First-principles data

ωB97X-D3(BJ) run on gaseous Sr(C5Me5)2, name: bis(pentamethylcyclopentadienyl)strontium finished: Sr-C distance (center to ligand) = 2.733 Å, C5Me5-Sr-C5Me5 angle = 150 degrees